DFT results

With PBEsol, we obtain for LaY2NC2 [P-3m1] an atomic volume of 17 Å³ per atom.

Calculations on Pb2CdTeO6 [Fm-3m] with MACE-MPA-0 (machine-learned potential) yield a lowest q = 0 optical phonon frequency ν_opt (minus sign if imaginary) of -189.4 cm-1.